hybrid DFT (HSE06) gives a complex of a substitutional magnesium impurity at the aluminum site and a copper interstitial defect in alpha-Al2O3 (space group #167) (charge +1, spin 1/2, about C1 symmetry, nucleus: O with 4 Al at 1.91 to 2.11 Å and 1 Cu at 1.96 Å, 1.96 Å from the atom with the most spin) a net p spin on the atom (in its PAW sphere) of 0.058 electrons.

hybrid DFT (HSE06) predicts that a complex of a substitutional niobium impurity at the zirconium site and a substitutional scandium impurity at the zirconium site in monoclinic ZrO2 (space group #14) (charge +1, spin 1/2, about C1 symmetry, nucleus: O with 2 Zr at 2.05 Å and 1 Sc at 2.14 Å, 2.7 Å from the atom with the most spin) (remark: a lower, rearranged state exists) has a net p spin on the atom (in its PAW sphere) of 0.039 electrons.

hybrid DFT (HSE06) gives Si on Hf's site next to interstitial Li in monoclinic HfO2 (space group P21/c) (charge 0, spin 1/2, about C1 symmetry, nucleus: O with 1 Li at 2.04 Å and 3 Hf at 2.10 to 2.15 Å, 2.87 Å from the atom with the most spin) (remark: this charge is never the stable one) a net p spin on the atom (in its PAW sphere) of 0.023 electrons.